Relaxed structures from a DFT study of interstitial H in amorphous Ga-Sn oxide (Ga:Sn = 1:1)

They can include metastable forms and reference structures, such as a clean host or a free molecule. Learned potentials proposed many of the starting structures, and made any amorphous part.

A periodic cell (Ga28HO98Sn28, charge +1), relaxed in r2SCAN:
155
Lattice="12.3289 0 0 0 12.3289 0 0 0 12.3289" pbc="T T T"
O 3.779 4.924 0.115
Ga 11.257 11.436 0.107
O 5.679 2.854 0.253
Sn 8.179 6.741 0.337
O 6.099 0.121 0.464
O 6.749 5.287 0.602
Sn 2.373 6.465 0.573
O 4.313 7.264 0.686
Sn 11.581 8.38 0.657
Sn 0.584 3.261 0.81
O 9.628 5.255 0.842
O 1.292 8.357 0.777
Sn 3.784 3.116 0.948
O 9.609 8.09 0.883
O 10.196 0.423 0.963
O 8.45 2.363 1.139
Sn 2.034 0.41 1.176
O 8.403 10.567 1.192
O 5.224 10.091 1.328
Sn 6.975 3.614 1.667
O 7.146 7.918 1.684
O 11.951 10.337 1.665
O 3.746 1.295 1.866
Sn 6.794 11.376 1.985
O 0.545 1.534 2.072
O 2.256 3.753 2.063
Ga 1.62 9.543 2.134
O 12.115 4.397 2.306
Sn 5.202 8.054 2.275
O 2.506 11.154 2.344
O 11.639 7.189 2.412
Ga 9.403 1.049 2.491
O 1.982 6.472 2.518
H 0.262 6.964 2.536
Sn 8.694 9.066 2.462
Sn 10.136 4.417 2.576
O 5.264 3.323 2.724
O 8.122 4.597 3.048
O 3.189 8.728 3.002
O 7.711 0.586 3.055
O 10.331 2.532 3.194
Ga 4.075 10.494 3.419
O 5.299 11.964 3.426
Sn 1.431 4.879 3.517
O 5.634 6.409 3.471
O 10.616 0.086 3.621
Sn 4.765 1.587 3.606
O 10.375 9.203 3.551
O 8.714 7.374 3.718
O 7.747 10.364 3.737
O 0.781 9.303 3.842
O 5.471 9.25 3.841
Sn 11.626 10.728 3.856
Sn 12.032 1.617 3.966
Ga 10.633 7.365 4.104
O 10.606 5.393 4.255
Ga 7.483 6.074 4.327
O 0.784 12.244 4.38
O 0.768 3.282 4.557
O 3.151 1.595 4.704
O 3.195 4.39 4.676
Ga 7.232 0 4.8
Sn 2.253 8.407 4.914
O 6.248 1.64 5
O 1.136 6.448 4.96
O 6.393 4.644 5.084
Sn 4.657 5.636 5.085
Ga 6.941 9.322 5.119
O 3.158 10.458 5.085
O 8.923 3.116 5.612
O 3.781 7.371 5.689
Sn 2.422 12.263 5.674
Ga 7.066 3.113 5.79
Ga 2.166 3.194 5.785
Ga 9.814 4.748 5.82
O 11.065 10.546 5.834
O 6.409 10.979 5.816
O 11.424 1.745 5.941
O 6.489 7.669 5.856
O 8.646 0.184 5.98
O 8.55 6.056 6.001
O 11.046 7.479 5.958
O 8.584 9.317 6.232
Ga 9.678 1.629 6.588
Ga 9.29 7.668 6.736
O 1.242 8.538 6.686
O 1.806 1.655 6.788
Sn 0.353 6.298 6.831
Ga 9.374 10.936 6.759
O 4.03 0.147 6.934
Ga 0.06 9.931 6.944
O 1.115 11.466 7.009
O 1.667 4.473 7.098
O 11.169 4.882 7.066
O 4.938 5.564 7.188
Ga 5.296 11.177 7.183
Sn 5.185 7.603 7.358
O 6.747 2.876 7.541
Sn 0.105 0.876 7.581
O 10.522 0.17 7.693
O 4.647 9.548 7.733
O 9.583 2.725 8.188
O 3.943 2.964 8.284
O 9.5 7.43 8.507
O 11.28 9.783 8.462
O 6.074 12.228 8.487
O 0.135 2.597 8.648
Ga 11.087 3.767 8.557
Sn 5.557 4.197 8.606
O 3.481 7.465 8.568
Ga 1.972 3.185 8.656
O 8.829 10.949 8.677
Sn 4.207 0.957 8.828
O 7.483 4.975 8.81
O 0.361 6.908 8.776
O 6.606 7.798 8.839
Ga 8.013 3.158 9.141
Sn 3.174 9.345 9.217
Ga 8.127 6.599 9.319
O 3.253 11.343 9.264
Ga 10.591 11.479 9.287
O 0.08 12.148 9.324
O 2.344 1.418 9.519
Ga 7.466 11.716 9.629
O 1.958 4.669 9.74
Ga 3.171 6.035 9.714
Sn 11.994 8.556 9.851
O 1.366 9.661 9.93
O 6.323 2.875 9.973
O 11.308 4.78 10.055
O 4.889 5.505 10.071
Ga 6.164 8.729 10.379
Sn 1.699 11.988 10.418
Ga 0.541 5.734 10.525
O 4.836 0.616 10.706
O 7.857 0.848 10.738
O 9.014 3.244 10.757
O 4.418 9.279 10.792
O 6.673 10.459 10.757
O 8.961 6.145 10.932
O 10.324 12.242 10.915
O 2.201 6.966 10.953
O 11.758 7.198 11.285
Ga 6.247 1.59 11.377
Ga 10.085 4.619 11.438
O 6.615 7.316 11.427
O 11.294 9.757 11.463
Sn 9.553 1.592 11.781
Sn 4.91 11.111 11.796
Ga 5.3 5.945 11.918
O 2.968 11.571 12.025
O 0.582 12.252 12.114
O 2.165 2.194 12.307
O 11.087 3.025 12.264
O 0.883 5.107 12.29

A periodic cell (Ga28HO98Sn28, charge +1), relaxed in HSE06:
155
Lattice="12.3289 0 0 0 12.3289 0 0 0 12.3289" pbc="T T T"
O 3.768 4.92 0.135
Ga 11.275 11.437 0.115
O 5.653 2.848 0.239
Sn 8.175 6.718 0.333
O 6.088 0.128 0.496
O 6.747 5.272 0.601
Sn 2.357 6.448 0.603
O 4.298 7.237 0.728
Sn 11.568 8.374 0.664
Sn 0.587 3.262 0.836
O 9.625 5.235 0.837
O 1.273 8.338 0.788
O 9.592 8.078 0.868
O 10.194 0.412 0.96
Sn 3.773 3.113 0.957
O 8.442 2.349 1.125
Sn 2.037 0.412 1.182
O 8.369 10.564 1.178
O 5.216 10.093 1.346
Sn 6.971 3.588 1.632
O 7.126 7.905 1.663
O 11.952 10.323 1.672
O 3.716 1.313 1.895
Sn 6.785 11.375 2
O 0.557 1.527 2.079
O 2.252 3.775 2.057
Ga 1.595 9.532 2.136
O 12.116 4.379 2.335
Sn 5.2 8.051 2.284
O 2.5 11.136 2.319
O 11.614 7.185 2.393
Sn 8.662 9.063 2.426
Ga 9.415 1.029 2.494
O 1.9 6.459 2.535
H 0.23 6.928 2.518
Sn 10.139 4.387 2.562
O 5.288 3.288 2.699
O 8.117 4.566 3.012
O 3.164 8.708 3.002
O 7.729 0.561 3.068
O 10.342 2.513 3.184
Ga 4.054 10.491 3.392
O 5.281 11.969 3.412
O 5.635 6.439 3.521
O 10.342 9.211 3.51
O 10.636 0.075 3.611
Sn 4.779 1.582 3.601
Sn 1.438 4.857 3.556
O 8.674 7.368 3.672
O 7.699 10.328 3.693
O 5.424 9.242 3.848
O 0.765 9.291 3.845
Sn 11.612 10.709 3.858
Sn 12.048 1.595 3.97
Ga 10.563 7.365 4.035
O 10.574 5.401 4.223
Ga 7.47 6.014 4.243
O 0.784 12.21 4.375
O 0.828 3.224 4.546
O 3.223 4.411 4.603
O 3.207 1.564 4.74
Ga 7.237 0.046 4.821
Sn 2.246 8.389 4.893
O 6.258 1.666 4.989
O 1.115 6.435 5.022
O 6.362 4.63 5.062
Sn 4.645 5.64 5.126
Ga 6.89 9.353 5.106
O 3.134 10.428 5.065
O 8.935 3.143 5.602
Ga 2.272 3.073 5.738
O 3.764 7.376 5.711
Sn 2.409 12.207 5.687
Ga 7.078 3.136 5.794
Ga 9.823 4.774 5.811
O 11.024 10.556 5.832
O 6.388 11.021 5.786
O 11.43 1.733 5.925
O 8.507 6.038 5.929
O 10.899 7.547 5.892
O 6.489 7.74 5.934
O 8.648 0.219 5.996
O 8.534 9.378 6.208
Ga 9.699 1.663 6.583
O 1.128 8.54 6.623
O 1.787 1.527 6.729
Ga 9.108 7.686 6.675
Sn 0.15 6.599 6.785
Ga 9.349 10.965 6.765
O 4.018 0.102 6.954
O 11.23 4.957 7.021
Ga 0.004 9.971 6.963
O 1.098 11.427 7.022
O 1.986 4.232 7.097
O 4.976 5.577 7.21
Ga 5.311 11.169 7.187
Sn 5.175 7.612 7.396
O 6.799 2.899 7.547
Sn 0.114 0.88 7.582
O 10.535 0.197 7.704
O 4.646 9.556 7.76
O 9.639 2.81 8.144
O 4.058 2.898 8.391
O 9.426 7.414 8.414
Ga 11.168 3.818 8.516
O 11.289 9.791 8.513
O 6.091 12.21 8.489
O 0.17 2.609 8.611
Ga 2.042 3.182 8.635
Sn 5.592 4.185 8.636
O 3.484 7.493 8.609
O 8.841 10.98 8.679
Sn 4.224 0.917 8.837
O 7.49 4.994 8.809
O 0.317 6.982 8.752
O 6.581 7.807 8.885
Ga 8.073 3.202 9.12
Ga 8.114 6.614 9.326
Sn 3.214 9.366 9.269
O 3.262 11.35 9.297
Ga 10.604 11.502 9.29
O 0.103 12.159 9.325
O 2.367 1.418 9.51
Ga 7.471 11.713 9.65
O 1.93 4.694 9.708
Ga 3.164 6.031 9.716
Sn 12.055 8.599 9.898
O 6.424 2.907 10
O 11.323 4.799 10.046
O 1.408 9.677 9.96
O 4.874 5.484 10.084
Ga 6.17 8.732 10.428
Sn 1.713 12.027 10.426
Ga 0.55 5.732 10.55
O 4.889 0.602 10.696
O 9.077 3.219 10.735
O 7.876 0.82 10.78
O 4.431 9.3 10.842
O 6.673 10.463 10.776
O 8.961 6.144 10.93
O 10.36 12.258 10.919
O 2.198 6.943 10.978
O 11.773 7.216 11.286
Ga 6.271 1.606 11.363
Ga 10.103 4.609 11.43
O 6.604 7.297 11.446
O 11.303 9.757 11.487
Sn 9.568 1.585 11.786
Sn 4.923 11.134 11.822
Ga 5.286 5.931 11.931
O 2.995 11.629 12.022
O 0.604 12.232 12.123
O 2.158 2.197 12.327
O 11.099 3.023 12.285
O 0.877 5.099 12.309

A periodic cell (Ga28HO98Sn28, charge -1), relaxed in r2SCAN:
155
Lattice="12.3289 0 0 0 12.3289 0 0 0 12.3289" pbc="T T T"
O 3.781 4.89 0.11
O 5.645 2.79 0.153
Sn 8.186 6.677 0.209
Ga 11.221 11.328 0.154
O 6.131 0.019 0.422
O 6.76 5.203 0.447
Sn 2.388 6.456 0.59
O 4.317 7.266 0.589
Sn 11.595 8.169 0.741
Sn 0.561 3.229 0.801
O 9.623 5.172 0.784
O 1.322 8.315 0.806
Sn 3.763 3.083 0.928
O 9.584 7.961 0.92
O 10.16 0.358 0.963
Sn 2.031 0.367 1.122
O 8.419 2.283 1.054
O 8.436 10.384 1.192
O 5.257 10.007 1.262
Sn 6.972 3.559 1.531
O 3.781 1.222 1.743
O 7.156 7.736 1.65
O 11.963 10.327 1.752
Sn 6.866 11.294 1.942
O 0.508 1.497 2.026
O 2.211 3.661 2.065
Sn 5.207 7.998 2.203
Ga 1.565 9.536 2.153
O 12.09 4.375 2.311
O 2.487 11.138 2.333
O 11.678 7.008 2.365
Ga 9.376 1.119 2.458
Sn 8.703 8.919 2.525
O 5.273 3.243 2.615
O 2.425 6.344 2.558
Sn 10.148 4.621 2.652
O 8.06 4.666 2.881
O 7.695 0.577 2.981
O 3.175 8.752 2.996
O 10.286 2.634 3.146
O 5.347 11.874 3.332
Sn 1.403 4.944 3.435
O 5.465 6.325 3.395
Ga 4.118 10.444 3.368
Sn 4.827 1.492 3.507
O 10.569 0.144 3.609
O 10.41 9.067 3.627
O 5.541 9.197 3.748
O 7.831 10.426 3.752
Sn 11.561 10.752 3.831
Sn 12.001 1.67 3.917
O 0.73 9.275 3.902
Ga 7.267 6.019 4.048
O 8.122 7.707 4.039
Ga 11.35 7.422 4.143
O 10.401 5.681 4.341
O 0.728 12.264 4.353
O 3.166 1.439 4.478
O 0.669 3.377 4.539
O 3.034 4.396 4.736
Ga 7.257 12.175 4.732
O 0.845 6.587 4.811
O 6.258 1.522 4.949
O 6.154 4.455 4.923
Sn 2.309 8.496 4.924
O 3.193 10.465 5.046
Sn 4.556 5.592 5.09
Ga 7.085 9.097 5.052
H 8.09 5.587 5.344
O 8.865 3.26 5.641
Sn 2.432 12.305 5.575
Ga 7.001 3.062 5.711
O 3.664 7.289 5.707
O 11.091 10.618 5.82
O 6.432 10.815 5.773
O 8.629 0.257 5.935
O 11.409 1.793 5.893
Ga 1.893 3.443 5.928
O 6.361 7.559 5.874
Ga 9.531 5.084 5.971
O 11.196 7.681 6.129
O 8.645 9.388 6.364
Ga 9.648 1.753 6.518
O 1.825 1.75 6.685
O 1.367 8.637 6.733
Ga 9.388 11.064 6.741
O 4.018 0.085 6.893
O 11.171 4.889 6.939
Sn 0.335 6.367 6.868
Ga 0.111 9.984 6.92
O 1.149 11.542 6.959
O 1.617 4.826 7.103
Ga 9.615 8.035 7.117
Ga 5.263 11.052 7.084
O 4.901 5.476 7.195
O 8.902 6.338 7.274
Sn 5.177 7.522 7.402
Sn 0.116 0.917 7.494
O 6.728 2.867 7.479
O 10.516 0.259 7.644
O 4.58 9.457 7.718
O 9.611 2.765 8.173
O 3.891 2.869 8.393
Ga 11.134 3.823 8.446
O 11.346 9.924 8.424
O 6.042 12.096 8.426
O 0.208 2.648 8.549
Sn 5.54 4.107 8.605
O 3.453 7.367 8.568
O 8.856 11.027 8.645
Sn 4.203 0.801 8.81
O 0.293 6.958 8.818
O 6.709 7.751 8.779
Ga 2.026 2.968 8.993
O 7.406 4.902 8.964
O 9.735 7.981 9.017
Ga 8.015 3.123 9.13
Ga 8.319 6.532 9.093
Sn 3.059 9.234 9.191
O 3.191 11.233 9.202
Ga 10.61 11.565 9.231
O 0.071 12.262 9.286
O 2.358 1.247 9.599
Ga 7.439 11.657 9.591
Ga 3.143 5.948 9.709
O 1.921 4.595 9.774
Sn 11.592 8.484 9.837
O 6.316 2.697 9.891
O 1.25 9.614 9.949
O 11.331 4.745 10.009
O 4.853 5.422 10.052
Ga 6.192 8.665 10.298
Sn 1.62 11.749 10.396
Ga 0.524 5.762 10.54
O 4.863 0.473 10.67
O 7.873 0.756 10.722
O 9.005 3.166 10.748
O 4.423 9.214 10.691
O 6.695 10.381 10.725
O 8.999 6.063 10.816
O 2.197 6.907 10.946
O 10.346 12.155 10.923
O 11.721 7.118 11.321
Ga 6.251 1.48 11.353
Ga 10.102 4.54 11.39
O 6.589 7.289 11.398
O 11.234 9.634 11.596
Sn 9.57 1.514 11.748
Sn 4.909 11.003 11.766
Ga 5.289 5.917 11.862
O 2.96 11.476 11.991
O 0.559 12.126 12.109
O 11.123 2.945 12.17
O 2.131 2.169 12.265
O 0.885 5.09 12.313

A periodic cell (Ga28HO98Sn28, charge -1), relaxed in HSE06:
155
Lattice="12.3289 0 0 0 12.3289 0 0 0 12.3289" pbc="T T T"
O 3.784 4.885 0.129
Ga 11.233 11.325 0.145
O 5.633 2.781 0.156
Sn 8.187 6.667 0.214
O 6.131 0.012 0.431
O 6.767 5.191 0.445
Sn 2.384 6.448 0.594
O 4.318 7.249 0.611
Sn 11.588 8.172 0.733
Sn 0.56 3.233 0.814
O 9.618 5.162 0.792
O 1.313 8.304 0.806
Sn 3.756 3.083 0.94
O 9.576 7.955 0.92
O 10.147 0.341 0.95
Sn 2.036 0.37 1.113
O 8.415 2.281 1.053
O 8.404 10.355 1.206
O 5.26 10.003 1.253
Sn 6.968 3.548 1.52
O 7.156 7.708 1.659
O 11.953 10.315 1.746
O 3.764 1.235 1.756
Sn 6.855 11.28 1.948
O 0.519 1.497 2.025
O 2.205 3.67 2.067
Ga 1.56 9.527 2.146
Sn 5.215 7.994 2.204
O 12.08 4.381 2.312
O 2.485 11.128 2.3
O 11.673 7.03 2.351
Ga 9.384 1.096 2.453
O 2.399 6.338 2.549
Sn 8.697 8.906 2.53
O 5.289 3.215 2.607
Sn 10.133 4.586 2.649
O 8.048 4.646 2.875
O 7.71 0.547 2.975
O 3.165 8.751 3.003
O 10.293 2.612 3.14
O 5.34 11.872 3.309
Sn 1.393 4.945 3.436
O 5.454 6.341 3.42
Ga 4.106 10.445 3.35
Sn 4.836 1.48 3.503
O 10.596 0.128 3.591
O 10.405 9.062 3.622
O 5.531 9.205 3.727
O 7.821 10.415 3.753
Sn 11.564 10.735 3.829
Sn 12.013 1.652 3.911
O 0.738 9.287 3.894
Ga 7.259 6.011 4.034
O 8.099 7.71 4.037
Ga 11.337 7.401 4.128
O 10.365 5.668 4.316
O 0.736 12.263 4.354
O 3.2 1.422 4.492
O 0.676 3.362 4.518
O 3.018 4.423 4.747
Ga 7.275 12.174 4.731
O 0.807 6.569 4.796
O 6.276 1.523 4.927
O 6.124 4.458 4.932
Sn 2.311 8.516 4.919
Ga 7.074 9.106 5.05
O 3.183 10.477 5.032
Sn 4.544 5.607 5.109
H 8.056 5.593 5.354
O 8.852 3.265 5.648
Sn 2.436 12.311 5.576
Ga 6.986 3.068 5.709
O 3.645 7.296 5.711
O 11.095 10.608 5.816
O 6.423 10.829 5.765
O 8.646 0.257 5.933
O 11.415 1.79 5.882
Ga 1.868 3.461 5.928
O 6.334 7.596 5.89
Ga 9.518 5.087 5.968
O 11.165 7.653 6.112
O 8.644 9.4 6.374
Ga 9.656 1.762 6.51
O 1.824 1.761 6.673
O 1.331 8.632 6.693
Ga 9.398 11.067 6.745
O 4.008 0.078 6.91
O 11.153 4.9 6.947
Sn 0.31 6.379 6.852
Ga 0.115 10.001 6.926
O 1.147 11.558 6.948
O 1.585 4.853 7.08
Ga 9.601 8.031 7.107
Ga 5.267 11.058 7.089
O 4.901 5.493 7.213
O 8.883 6.341 7.27
Sn 5.176 7.533 7.42
Sn 0.126 0.929 7.485
O 6.72 2.889 7.478
O 10.541 0.265 7.637
O 4.583 9.466 7.732
O 9.617 2.771 8.167
O 3.907 2.86 8.424
Ga 11.144 3.826 8.446
O 11.366 9.932 8.44
O 6.048 12.101 8.424
O 0.224 2.655 8.535
Sn 5.547 4.109 8.615
O 3.471 7.39 8.598
O 8.873 11.059 8.648
Sn 4.207 0.795 8.816
O 0.277 6.968 8.804
O 6.698 7.748 8.801
Ga 2.037 2.959 9.018
O 7.407 4.905 8.971
O 9.742 7.978 9.005
Ga 8.027 3.136 9.129
Ga 8.319 6.533 9.094
Sn 3.09 9.251 9.223
O 3.203 11.242 9.21
Ga 10.631 11.584 9.227
O 0.098 12.271 9.273
O 2.376 1.246 9.616
Ga 7.444 11.664 9.593
O 1.922 4.605 9.749
Ga 3.148 5.953 9.711
Sn 11.585 8.476 9.829
O 6.342 2.705 9.894
O 1.279 9.625 9.945
O 11.338 4.737 10.017
O 4.847 5.406 10.065
Ga 6.204 8.665 10.323
Sn 1.63 11.748 10.393
Ga 0.528 5.76 10.543
O 4.894 0.466 10.657
O 7.88 0.749 10.741
O 9.032 3.153 10.74
O 4.439 9.23 10.713
O 6.695 10.387 10.719
O 8.998 6.061 10.822
O 10.38 12.183 10.916
O 2.2 6.89 10.956
O 11.73 7.127 11.314
Ga 6.259 1.485 11.352
Ga 10.106 4.533 11.397
O 6.59 7.283 11.415
O 11.234 9.628 11.587
Sn 9.574 1.513 11.753
Sn 4.92 11.014 11.773
Ga 5.289 5.908 11.875
O 2.982 11.511 11.977
O 0.58 12.103 12.108
O 11.126 2.941 12.189
O 2.127 2.179 12.282
O 0.895 5.079 12.31

A periodic cell (Ga28O98Sn28), relaxed in r2SCAN:
154
Lattice="12.3289 0 0 0 12.3289 0 0 0 12.3289" pbc="T T T"
O 0.877 5.095 0.016
O 3.789 4.899 0.106
O 5.659 2.784 0.152
Sn 8.198 6.66 0.206
Ga 11.23 11.31 0.162
O 6.155 0.02 0.446
O 6.777 5.181 0.41
Sn 2.379 6.447 0.612
O 4.293 7.281 0.569
Sn 0.574 3.235 0.834
O 9.646 5.172 0.774
Sn 11.558 8.137 0.757
Sn 3.781 3.092 0.915
O 9.545 7.969 0.932
O 1.27 8.284 0.856
O 10.146 0.322 0.981
Sn 2.045 0.38 1.133
O 8.437 2.268 1.067
O 8.367 10.289 1.205
O 5.267 10.007 1.26
Sn 6.999 3.547 1.51
O 3.805 1.242 1.749
O 7.163 7.54 1.826
O 11.958 10.321 1.769
Sn 6.875 11.29 1.975
O 0.53 1.506 2.05
O 2.259 3.667 2.081
Sn 5.149 8.051 2.172
Ga 1.547 9.558 2.152
O 12.15 4.359 2.383
O 11.532 6.923 2.381
O 2.486 11.154 2.352
Ga 9.407 1.131 2.478
O 5.326 3.285 2.641
Sn 10.209 4.673 2.644
O 2.408 6.372 2.578
Sn 8.698 8.886 2.589
O 8.09 4.695 2.844
O 7.731 0.557 3.009
O 3.177 8.78 2.984
O 10.311 2.662 3.151
O 5.347 6.343 3.325
Ga 4.114 10.476 3.392
O 5.36 11.904 3.359
Sn 4.83 1.528 3.507
Sn 1.497 4.922 3.487
O 10.591 0.166 3.639
O 10.421 9.057 3.644
Ga 7.202 6.141 3.697
O 5.545 9.218 3.733
O 7.845 10.392 3.778
Sn 12.031 1.697 3.94
O 0.725 9.265 3.904
Sn 11.562 10.761 3.852
Ga 11.35 7.402 4.168
O 8.163 7.643 4.157
O 10.28 5.682 4.384
O 0.735 12.274 4.383
O 3.189 1.448 4.505
O 0.772 3.368 4.586
O 3.188 4.399 4.783
O 0.833 6.557 4.808
Ga 7.248 12.253 4.761
O 6.299 1.662 4.907
Sn 2.311 8.507 4.919
O 6.499 4.834 5.009
Sn 4.665 5.691 5.133
Ga 7.051 9.137 5.082
O 3.193 10.466 5.065
O 8.909 3.34 5.637
Sn 2.441 12.312 5.598
Ga 7.043 3.202 5.673
O 3.615 7.291 5.746
O 11.076 10.607 5.841
O 6.421 10.879 5.77
O 11.422 1.837 5.911
O 6.253 7.631 5.872
O 8.631 0.292 5.958
Ga 2.01 3.448 5.968
Ga 9.65 5.039 6.032
O 11.195 7.653 6.113
O 8.606 9.402 6.366
Ga 9.665 1.772 6.527
O 1.852 1.746 6.713
O 1.33 8.606 6.723
Ga 9.381 11.071 6.752
O 4.026 0.093 6.913
Sn 0.409 6.405 6.887
Ga 0.101 9.981 6.946
O 11.227 4.937 7.026
O 8.738 6.304 7.024
Ga 9.565 7.977 6.984
O 1.149 11.53 6.973
O 1.674 4.844 7.117
Ga 5.274 11.07 7.113
O 4.923 5.502 7.22
O 6.716 2.928 7.422
Sn 0.133 0.924 7.502
Sn 5.171 7.55 7.464
O 10.531 0.273 7.651
O 4.599 9.484 7.772
O 9.625 2.799 8.162
O 3.903 2.884 8.412
O 6.061 12.126 8.437
Ga 11.175 3.815 8.485
O 11.336 9.912 8.454
O 0.235 2.643 8.574
Sn 5.559 4.119 8.608
O 3.45 7.387 8.605
O 8.871 11.03 8.649
Sn 4.213 0.814 8.828
O 0.327 6.966 8.844
O 6.729 7.74 8.815
O 9.762 7.839 8.873
Ga 2.045 2.974 9.03
O 7.444 4.904 8.959
Ga 8.335 6.522 9.041
Ga 8.044 3.13 9.142
Sn 3.072 9.252 9.247
O 3.205 11.249 9.232
Ga 10.627 11.573 9.238
O 0.085 12.267 9.292
O 2.378 1.258 9.633
Ga 7.458 11.673 9.595
Ga 3.155 5.956 9.739
O 1.937 4.6 9.806
Sn 11.584 8.46 9.834
O 6.348 2.691 9.866
O 11.357 4.741 10.037
O 1.255 9.626 9.974
O 4.882 5.45 10.056
Ga 6.223 8.683 10.326
Sn 1.626 11.761 10.416
Ga 0.539 5.766 10.563
O 4.883 0.491 10.686
O 7.899 0.763 10.731
O 4.449 9.225 10.724
O 6.714 10.403 10.728
O 9.034 3.159 10.754
O 8.998 6.072 10.801
O 10.366 12.151 10.934
O 2.192 6.911 10.971
O 11.694 7.103 11.327
Ga 6.281 1.48 11.356
Ga 10.114 4.543 11.392
O 6.588 7.358 11.497
O 11.216 9.609 11.605
Sn 9.599 1.508 11.767
Sn 4.928 11.024 11.774
Ga 5.295 5.936 11.874
O 2.977 11.49 12.011
O 0.568 12.12 12.133
O 11.137 2.941 12.204
O 2.138 2.18 12.28

A periodic cell (Ga28HO98Sn28, charge +1), relaxed in r2SCAN:
155
Lattice="12.3289 0 0 0 12.3289 0 0 0 12.3289" pbc="T T T"
O 3.799 4.915 0.099
Ga 11.241 11.357 0.168
O 5.672 2.833 0.266
Sn 8.2 6.718 0.267
O 6.131 0.098 0.445
Sn 2.418 6.475 0.48
O 6.762 5.271 0.556
O 4.351 7.292 0.61
Sn 0.586 3.239 0.795
O 9.626 5.207 0.791
Sn 11.633 8.173 0.754
O 1.378 8.313 0.818
O 10.197 0.411 0.978
Sn 3.78 3.119 0.978
O 9.636 7.971 0.973
O 8.458 2.383 1.115
Sn 2.028 0.39 1.186
O 8.493 10.492 1.196
O 5.207 10.105 1.35
O 7.172 7.928 1.55
Sn 6.983 3.629 1.665
O 12.002 10.33 1.796
O 3.732 1.287 1.886
Sn 6.889 11.374 1.945
O 0.537 1.522 2.067
O 2.222 3.76 2.065
Sn 5.288 7.991 2.221
Ga 1.508 9.543 2.207
O 12.107 4.381 2.28
O 2.513 11.105 2.336
O 11.863 7.06 2.387
Ga 9.395 1.11 2.481
O 2.488 6.29 2.509
Sn 8.73 9.003 2.512
Sn 10.14 4.51 2.579
O 5.27 3.316 2.727
H 2.592 7.236 2.829
O 7.709 0.628 3.018
O 8.111 4.713 3.027
O 3.053 8.646 3.077
O 10.328 2.59 3.177
Ga 4.14 10.506 3.26
O 5.529 6.341 3.407
O 5.346 11.963 3.391
Sn 1.351 4.915 3.485
O 10.581 0.107 3.635
Sn 4.793 1.569 3.608
O 10.413 9.045 3.633
O 7.747 10.449 3.705
O 5.427 9.203 3.781
Sn 11.545 10.721 3.904
Sn 12.012 1.626 3.953
O 8.054 7.782 3.978
O 0.719 9.285 4.005
Ga 11.412 7.383 4.134
O 10.551 5.524 4.235
Ga 7.399 6.103 4.385
O 0.769 12.254 4.378
O 0.729 3.294 4.543
O 3.163 1.639 4.696
O 3.106 4.462 4.685
Ga 7.224 12.213 4.745
O 0.871 6.448 4.831
O 6.258 1.585 5
Ga 7.005 9.141 5.013
O 3.24 10.569 5.013
O 6.342 4.638 5.097
Sn 4.61 5.674 5.084
Sn 2.371 8.702 5.069
O 8.899 3.123 5.581
Sn 2.412 0.002 5.658
O 3.628 7.334 5.745
Ga 7.04 3.088 5.767
Ga 2.129 3.241 5.767
Ga 9.791 4.763 5.771
O 6.299 7.553 5.838
O 6.412 10.844 5.776
O 11.396 1.74 5.929
O 11.013 10.554 5.887
O 8.604 0.16 5.976
O 8.55 6.08 5.977
O 11.17 7.527 6.037
O 8.547 9.282 6.262
Ga 9.641 1.615 6.559
Ga 9.358 7.668 6.668
O 1.793 1.708 6.795
O 1.314 8.639 6.783
Ga 9.285 10.912 6.777
O 4.02 0.126 6.916
Sn 0.357 6.239 6.86
O 11.135 4.866 7.035
Ga 0.024 9.946 6.991
O 1.097 11.493 6.98
O 1.622 4.536 7.084
Ga 5.29 11.13 7.112
O 4.84 5.525 7.202
Sn 5.125 7.573 7.394
O 6.731 2.848 7.525
Sn 0.074 0.879 7.565
O 10.492 0.193 7.71
O 4.546 9.533 7.673
O 9.558 2.721 8.154
O 3.925 2.923 8.282
Ga 11.063 3.75 8.52
O 9.506 7.406 8.453
O 11.282 9.779 8.534
O 6.046 12.157 8.462
O 0.125 2.595 8.63
Sn 5.54 4.164 8.576
O 3.447 7.457 8.583
Ga 1.972 3.118 8.68
O 8.811 10.938 8.679
Sn 4.196 0.904 8.818
O 7.461 4.967 8.779
O 0.364 6.905 8.793
O 6.593 7.821 8.801
Ga 8.004 3.153 9.123
Sn 3.137 9.343 9.204
Ga 8.124 6.596 9.26
O 3.214 11.338 9.257
Ga 10.573 11.484 9.283
O 0.064 12.162 9.321
O 2.341 1.394 9.541
Ga 7.437 11.697 9.623
O 1.953 4.625 9.729
Ga 3.159 5.992 9.668
Sn 11.998 8.544 9.922
O 6.325 2.876 9.971
O 11.315 4.75 10.023
O 4.875 5.478 10.039
O 1.356 9.668 9.987
Ga 6.159 8.721 10.36
Sn 1.671 11.967 10.434
Ga 0.537 5.7 10.501
O 4.865 0.591 10.687
O 7.86 0.832 10.72
O 9.03 3.201 10.727
O 4.415 9.291 10.761
O 6.685 10.436 10.779
O 8.985 6.12 10.871
O 2.194 6.957 10.89
O 10.311 12.145 10.952
O 11.768 7.127 11.3
O 6.637 7.267 11.337
Ga 6.255 1.592 11.37
Ga 10.09 4.579 11.4
O 11.333 9.647 11.624
Sn 9.572 1.551 11.765
Sn 4.911 11.105 11.792
Ga 5.321 5.917 11.864
O 2.977 11.591 12.024
O 0.565 12.191 12.144
O 11.121 2.985 12.205
O 2.172 2.178 12.316
O 0.922 5.107 12.292
